First-principles data

| Crystal | Space group | System | Theory | Calculated band gap [eV] | experimental value |
|---|---|---|---|---|---|
| ZrSrO<sub>3</sub> | Pm-3m | at the lattice parameters of SrTiO<sub>3</sub> | PBE | 3.62 | - |
| TiZrSr<sub>2</sub>O<sub>6</sub> | P4/mmm | at p = 4 GPa | HSE03 | 3.17 | - |
| Ga<sub>2</sub>B<sub>4</sub>N<sub>5</sub>As | Cm | - | r2SCAN+rVV10 | 0.00 | - |
| MoW<sub>3</sub>Se<sub>6</sub>Te<sub>2</sub> | Pmm2 | - | GW (G0W0 from PBE) | 1.08 | - |
| wurtzite AlN | - | - | GW (G0W0 from PBE) | 5.79 | band gap = 6.1 eV (wurtzite, 0 K) |
| MnAgAl2 | P4/mmm | on the lattice of MnNiAl2 | PBE | 0.00 | - |
| In<sub>4</sub>ZnHgO<sub>8</sub> | F-43m | - | HSE06@PBE | 1.90 | - |
| Cd2SeTe | Pmn21 | +6.75% shear strain between [001] and [100] | HSE06@PBE | 0.96 | - |